Computed values

Within r2SCAN+rVV10, the ligand transfer F* + CCl4 → Cl* + CFCl3, which hands Cl to a top Zr atom (originally bonded to 6 F) on β-ZrF4(-111) (1.80 nm² cell) is found to have a length of the Cl–Zr bond formed in the reaction, in the product geometry of 2.33 Å.